Computed values

When amorphous Si-B-O (cation ratio Si:B = 58:42) is calculated with r2SCAN meta-GGA (remark: a learned potential made the glass), the static dielectric constant is 3.722.

When amorphous Si86Zr14 oxynitride with 66% N is calculated with r2SCAN meta-GGA (remark: a learned potential made the glass), the static dielectric constant is 8.747.

When amorphous germanium-antimony-selenium (5 at.% Ge, 39 at.% Sb and 56 at.% Se) is calculated with r2SCAN meta-GGA (remark: a learned potential made the glass), the static dielectric constant is 27.163.

We ran r2SCAN meta-GGA on amorphous IGTO (In:Sn:Ga = 54:37:9) (remark: a learned potential made the glass) and found that its static dielectric constant is 15.932.

We ran r2SCAN meta-GGA on amorphous germanium-selenium-sulfur (32 at.% Ge, 31 at.% Se and 37 at.% S) (remark: a learned potential made the glass) and found that its static dielectric constant is 6.621.

When amorphous Al-Si-Hf-O (cation ratio Al:Si:Hf = 52:28:20) is calculated with r2SCAN meta-GGA (remark: a learned potential made the glass), the static dielectric constant is 7.879.

We ran r2SCAN meta-GGA on amorphous Hf₂₇.₂Al₆.₂Sc₃.₃O₅₂.₅N₁₀.₈ (remark: a learned potential made the glass) and found that its static dielectric constant is 19.271.

We ran r2SCAN meta-GGA on amorphous Si₂₄.₇B₁₂.₂O₅₄.₃N₈.₈ (remark: a learned potential made the glass) and found that its static dielectric constant is 4.184.

We ran r2SCAN meta-GGA on amorphous Zn71In29 oxide (remark: a learned potential made the glass) and found that its static dielectric constant is 13.270.

We ran r2SCAN meta-GGA on amorphous Al₃₂.₃Si₆.₉Y₃.₉O₃₄.₇N₂₂.₂ (remark: a learned potential made the glass) and found that its static dielectric constant is 10.019.

We ran r2SCAN meta-GGA on amorphous germanium-antimony-tellurium-selenium (28 at.% Ge, 16 at.% Sb, 29 at.% Te and 27 at.% Se) (remark: a learned potential made the glass) and found that its static dielectric constant is 24.285.

We ran r2SCAN meta-GGA on amorphous Sn-Ga-O (cation ratio Sn:Ga = 73:27) (remark: a learned potential made the glass) and found that its static dielectric constant is 13.684.

When amorphous (Hf₀.₇₆Zr₀.₁₄Ti₀.₁)O₂ is calculated with r2SCAN meta-GGA (remark: a learned potential made the glass), the static dielectric constant is 19.968.

When amorphous Nb-doped Al₂O₃ (16 cation % Nb) is calculated with r2SCAN meta-GGA (remark: a learned potential made the glass), the static dielectric constant is 11.407.

We ran r2SCAN meta-GGA on amorphous Si65Al35 oxide (remark: a learned potential made the glass) and found that its static dielectric constant is 4.575.

When amorphous Hf-Si-La-O (cation ratio Hf:Si:La = 46:39:15) is calculated with r2SCAN meta-GGA (remark: a learned potential made the glass), the static dielectric constant is 11.855.

We ran r2SCAN meta-GGA on amorphous ITO (In:Sn = 87:13) (remark: a learned potential made the glass) and found that its static dielectric constant is 16.514.

When amorphous Ge26As17Ga5Se52 is calculated with r2SCAN meta-GGA (remark: a learned potential made the glass), the static dielectric constant is 13.845.

When amorphous germanium-antimony-tellurium (39 at.% Ge, 16 at.% Sb and 45 at.% Te) is calculated with r2SCAN meta-GGA (remark: a learned potential made the glass), the static dielectric constant is 32.417.

When amorphous Hf52Si39Nb9 oxide is calculated with r2SCAN meta-GGA (remark: a learned potential made the glass), the static dielectric constant is 11.291.

When amorphous silicon-arsenic-selenium (16 at.% Si, 22 at.% As and 62 at.% Se) is calculated with r2SCAN meta-GGA (remark: a learned potential made the glass), the static dielectric constant is 7.946.

We ran r2SCAN meta-GGA on amorphous Hf-Mg-O (cation ratio Hf:Mg = 74:26) (remark: a learned potential made the glass) and found that its static dielectric constant is 17.304.

When amorphous ITO (Sn:In = 56:44) is calculated with r2SCAN meta-GGA (remark: a learned potential made the glass), the static dielectric constant is 15.096.

When amorphous Sn-Zn-Ge-O (cation ratio Sn:Zn:Ge = 39:31:30) is calculated with r2SCAN meta-GGA (remark: a learned potential made the glass), the static dielectric constant is 12.792.

When amorphous Si₂₅.₉B₉Al₂.₄Zr₂O₃₆.₄N₂₄.₃ is calculated with r2SCAN meta-GGA (remark: a learned potential made the glass), the static dielectric constant is 6.385.

When amorphous Si₁₉.₃Al₁₇.₈O₅₇.₈N₅ is calculated with r2SCAN meta-GGA (remark: a learned potential made the glass), the static dielectric constant is 6.353.

When amorphous Si₃₅.₇Sr₇.₃O₁₃.₇N₄₃.₃ is calculated with r2SCAN meta-GGA (remark: a learned potential made the glass), the static dielectric constant is 9.582.

We ran r2SCAN meta-GGA on amorphous Sn-Zn-Ge-In-O (cation ratio Sn:Zn:Ge:In = 75:11:9:5) (remark: a learned potential made the glass) and found that its static dielectric constant is 13.772.

When amorphous germanium-antimony-tellurium (40 at.% Ge, 14 at.% Sb and 46 at.% Te) is calculated with r2SCAN meta-GGA (remark: a learned potential made the glass), the static dielectric constant is 33.976.

When amorphous Hf₃₂.₅Al₆.₂O₃₅.₆N₂₅.₈ is calculated with r2SCAN meta-GGA (remark: a learned potential made the glass), the static dielectric constant is 21.174.

We ran r2SCAN meta-GGA on amorphous Ca-Si-O (cation ratio Ca:Si = 50:50) (remark: a learned potential made the glass) and found that its static dielectric constant is 8.794.

When amorphous La71Si29 oxide is calculated with r2SCAN meta-GGA (remark: a learned potential made the glass), the static dielectric constant is 19.002.